Simulation summary

Compound & Symmetry & System & Functional & Remark & Result \\
\hline
amorphous InGaO_x (In/Ga = 1/2) & - & O atom (neighbours Ga at 1.79 Å (which has 4 O), In at 2.06 Å (4 O), In at 2.19 Å (6 O); 2.96 Å from the defect) at an O vacancy (charge +1; the missing O was bonded to 1 In and 2 Ga; nearest metals Ga at 2.0 Å, In at 2.0 Å, Ga at 2.5 Å, Ga at 3.0 Å and Ga at 3.4 Å) & HSE06 on r2SCAN geometries & a learned potential made the glass; this form is never the stable one in HSE06 & s-projected atomic spin population (PAW sphere) 0.007 electrons; np↑ − np↓ within the atomic PAW sphere 0.048 electrons \\
an SnS-type monolayer of GeTe & - & uniform polarization reversal at fixed lattice & r2SCAN+rVV10 & not checked against measurements & switching barrier Eb 85.53 meV per 4-atom cell \\
Si(100)-(2×1) with the dangling bond of each dimer atom saturated by H & - & band of the C-C stretch of CH2 bonded to C and Si (mixed with the rock of CH3 bonded to C; wag of CH2 bonded to C and Si; the higher in wavenumber of 2 such; one mode per cell) at the reacting site after the step Si-H* + Si(nPr)Cl3 → Si-Si(nPr)Cl2* + HCl, slab model with a cell area of 1.2 nm² & r2SCAN+rVV10 & the product may have lower forms & mean length of the bonds involved in the stretch 1.532 angstrom; Cartesian IFC between the bonded atoms in the bond direction 16.7 eV/Å²; contrib. of named motion to band 38 % \\
one K atom on a free-standing 1H-MoSe2 sheet with a MoSe3 vacancy complex cut from the top side, three Se neighbours of the missing Mo being absent & - & - & r2SCAN+rVV10 & this method missed its lab check & binding energy at the most stable site, relative to the free atom (positive = bound) 2.82 eV; ETS (through-sheet penetration, free atom = 0) -0.24 eV; ΔE at the most stable site vs. bulk K -1.90 eV; relative energy of the pass-through transition state (zero: K atom in its bulk) 0.68 eV; lowest-energy-site energy with respect to an adatom on the pristine monolayer -1.20 eV; energy of the penetration transition state referenced to the adatom on the pristine sheet 1.37 eV \\
bond scission C2H2* → CHC* + H* on Ru/Si-terminated CsCl-structure RuSi(110) bearing 9.3 coadsorbed SiCl per nm² & - & periodic surface cell of 0.97 square nanometres & harmonic transition-state theory on optB88-vdW//rev-vdW-DF2 & the same calculation in rev-vdW-DF2 missed its lab check on clean surfaces' barriers; the surface itself rearranges; the layer rearranges into a lower form than its reference; the layer has a lower arrangement that the search missed & log10 k_fwd (s⁻¹) at 200 °C -3.6; log10 k_fwd (s⁻¹) at 300 °C -0.5; log10 k_fwd (s⁻¹) at 400 °C 1.6 \\
gaseous HfCl3(NHtBu) & - & name: (tert-butylamido)trichlorohafnium & G0W0@ωB97X-D3(BJ)//ωB97X-D3(BJ) & not checked against measurements & electron binding energy of occupied level 19, numbered downward from the highest with degenerate levels taken together 24.4 eV; electron binding energy of occupied level 20, numbered downward from the highest with degenerate levels taken together 27.7 eV \\
hexagonal La2O3 & P-3m1 & C on La's site, net spin 2 μB at charge -3 and 1 μB at charge -4 & r2SCAN + one-dimensional multiphonon theory with HSE06 coupling & the same atoms are lower as another defect; such values missed their lab check badly, and real capture can be far faster & direct multiphonon electron capture cross-section at room temperature, charge state -3 3e-19 cm² \\
a-InGaZnO (In:Ga:Zn = 2:3:1) & - & In atom (bonded to 6 O at 2.08 to 2.55 Å), melt-quench model no. 3, without defects & r2SCAN with semicore states & such values missed their lab check, which had only other elements; a learned potential made the glass & C_Q(¹¹⁵In) 136 MHz \\